Simulation summary

* ReMoS4 (space group #187): DFT-LDA total magnetic moment per atom 0.0 μ_B/atom
* fluorite iridium oxide (space group #225): GGA-PBEsol formation enthalpy -0.5 eV/atom; vs expt.: IrO2 (P42/mnm): formation enthalpy -241.5 kJ/mol (298 K)
* AgCo2La7 (space group #127): GGA-PBE total magnetic moment per atom 0.0 μ_B/atom
* Al6ZnSiN8 (space group #6), (010) biaxial strain, ε = -0.75%: r²SCAN calculated minimum direct energy gap 4.421 eV